DFT results

With v2-sregTM, we obtain for CsRbCa2Sb2 (P4mm, No. 99) (in the CsRbCa2Bi2 lattice) a computed E_g of 1.6 eV.

Calculations on BaCaY4O8 (F-43m, No. 216) with DFT (PBEsol) yield an average volume per atom of 16 Å³ per atom.

Calculations on BaMgAu2 (R-3m) with MACE-MPA-0 (machine-learned potential) yield a shear modulus (VRH average) of 18.82 GPa, an E_Hill of 48.37 GPa, an elastic modulus C11 of 70.82 GPa, an elastic modulus C12 of 30.51 GPa, an elastic modulus C13 of 21.91 GPa and an elastic modulus C33 of 53.03 GPa.

With SevenNet-l3i5 (machine-learned potential), we obtain for TiMnAu4 (C2/m, No. 12) a formation energy from the elements of -0.3 eV/atom.

Calculations on Sr2Li2CoO2S2 (I4/mmm, No. 139) (under uniaxial strain of -0.75% in the [001] direction) with DFT (PBEsol) yield a frequency of the lowest Γ-point optical mode (negative values denote imaginary frequencies) of 101.1 1/cm.

With WC, we obtain for BaSr2SnN (P4/mmm, No. 123) a density of states N(E) averaged over approximately E_F ± 0.2 eV of 1.053 states/eV per atom.

With DFT (r2SCAN), we obtain for Rb2CrBr4 (I4/mmm) (remark: without LO-TO splitting) a highest-frequency Γ mode without LO–TO splitting of 216 1/cm.

With LDA+U, we obtain for La2AgMg (Amm2, No. 38) (remark: doubtful) a density of states N(E) averaged over approximately E_F ± 0.2 eV of 0.960 states/eV per atom.